DFT results

HSE06+D3(BJ) gives Nb3Te2Se4 (P1) a V/N of 22 Å3/atom.